With r2SCAN + transition-state theory with a kT/h prefactor, we obtain for a Si₂Ge-back-bonded Ge dangling bond near the interface of SiO₂ with strain-free Si₀.₅Ge₀.₅(001) (1.4 Å into the Si0.5Ge0.5 from interface 1, total charge 0, reaction: Ge-H → bare Ge + H in a nearby bond) (remark: one path at one site in one model; the same calculation in HSE06 missed its lab check) a log10(k_f/s⁻¹) with zero-point energy correction at 125 °C of -13.3, a log10(k_f/s⁻¹) with zero-point energy correction at 400 °C of -2.4, a common logarithm of the zero-point-corrected back-reaction rate in s⁻¹ at 125 °C of 6.7 and a common logarithm of the zero-point-corrected back-reaction rate in s⁻¹ at 400 °C of 9.4.
With DFT (r2SCAN), we obtain for a-InGaZnO₄ containing one V_O (cooling rate = 270 K/ps) (remark: a learned potential made the glass; not checked against measurements) a standard deviation over samples of the barrier to long-range migration out of the deepest site, charge state +2 of 0.25 eV.